Simulation summary

Crystal; Symmetry; Method; Result
NaZrSe₂; I4₁/amd, No. 141; DFT (r2SCAN); "modulus of rigidity 34 GPa; Young's modulus E 88 GPa"
AgHg₂AlTe₄; I-4, No. 82; DFT (r2SCAN); calculated band-gap energy 0.46 eV